monoclinic ZrO<sub>2</sub> in P2<sub>1</sub>/c, No. 14, Ca<sub>Zr</sub>-Cl<sub>O</sub>, charge -2, spin 1/2, on the O site with 3 Zr at a mean 2.09 Å, about C1 symmetry, nucleus: Zr with 7 O at 2.07 to 2.29 Å, 3.11 Å from the atom with the most spin / r²SCAN on HSE06 geometries (remark: hardly checked against measurements for such a metal; the orbital term is left out, and may be large; the isotropic part lacks core polarization; in a test radical the isotropic part was over 25% off the all-electron value) / axial ⁹¹Zr hyperfine coupling b (A∥ = a + 2b) -7.05 MHz